We ran PBEsol on r²SCAN+rVV10 geometries on a free-standing (101) film of 12 cation layers cut from non-polar orthorhombic (Pbcn) Hf0.5Zr0.5O2 (indexed on a 4.9 × 5.7 × 5.2 Å cell, Hf and Zr in alternate planes, bare) (remark: not checked against measurements) and found that its surface energy (mean of both faces) is 1.4 J/m2, its energy relative to the bulk monoclinic (P21/c) phase is 452.7 meV per cation, its energy of the crystal that it was cut from relative to the bulk monoclinic (P21/c) phase is 146.2 meV per cation and its magnitude of the difference between its faces' vacuum levels is 0.06 eV.
When an O atom (bonded to 1 In, 1 Ga and 2 Zn at 1.88 to 2.38 Å) in amorphous indium gallium zinc oxide with an atomic ratio of In:Ga:Zn = 3:1:2 (pristine, quenched model 7) is calculated with r2SCAN meta-GGA (remark: such values missed their lab check; a learned potential made the glass), the quadrupole coupling C_Q of ¹⁷O is 2.67 MHz and the field-gradient asymmetry η is 0.78.
When the gas-phase reaction Zr(NMe2)3(OEt) → Zr(NMe2)3(OH) + C2H4 is calculated with CCSD(T)//PBE0-D3(BJ) (remark: not checked against measurements), the activation enthalpy at 298 K (one step) is 278.5 kJ/mol.
When the reaction Si-H + HBr → Si-Br + H2 of one molecule with one Si-H bond in hydrogenated amorphous silicon carbonitride (a-SiCN:H, 39 at.% H, Si36N22C28H54 cell) (for one reaction site picked to give a low-energy transition state, where H bonded to 1 Si is displaced from Si bonded to 1 H, 1 N and 2 C, breaking a 1.5 Å bond) is calculated with r²SCAN on r²SCAN+rVV10 geometries (remark: not checked against measurements; the glass is a bond-switching model), the energy of the molecule beside the bond before it reacts (relative to the free gas and the empty glass) is -0.08 eV.
We ran r²SCAN+rVV10 on the band of the antisymmetric N-C stretch of CH3 bonded to N (mixed with the rock of CH3 bonded to N; one mode per cell) at the reacting site after the step O-H* + SiMe3(NMe2) → O-SiMe2(NMe2)* + CH4 on a-SiO2 terminated by OH at an areal density of 4.1 nm⁻² (lateral cell size 1.5 nm²) (remark: such values missed their lab check in r2SCAN+rVV10; one small patch, and a learned potential made the glass; noisy force constants; the product may have lower forms) and found that its harmonic wavenumber is 1068 cm-1.
We ran r²SCAN with HSE06 band edges on B on Ga's site in zinc-blende GaAs (F-43m) (with the pure elements as reservoirs) (remark: not checked against measurements) and found that its formation energy with Fermi level in mid gap is 1.73 eV and its most stable charge with Fermi level in mid gap is 0.00 e.
We ran HSE06 hybrid DFT on interstitial Mo in GaAl7N8 (Cm) (an ordered alloy, with the pure elements as reservoirs) (remark: a lower state may be missing; a hybrid suits this metal reservoir poorly; not checked against measurements) and found that its formation energy with Fermi level in mid gap is 8.39 eV, its most stable charge with Fermi level in mid gap is 2 e, its formation energy with Fermi level at valence band top (charge +3) is 1.40 eV, its formation energy with Fermi level at valence band top (charge +2) is 3.16 eV, its formation energy with Fermi level at valence band top (charge +1) is 5.82 eV and its formation energy with Fermi level at valence band top (charge 0) is 9.50 eV.
We ran PBEsol on rescaled r²SCAN geometries on C at a vacancy trap site in Rh (Fm-3m, No. 225) (vacancy creation plus C insertion beside 5 Rh, CH4 dissociating to supply C and give off H2) (remark: not checked against measurements) and found that its solution energy (without zero-point energy) is 3.83 eV and its solution energy (with zero-point energy from r2SCAN) is 3.28 eV.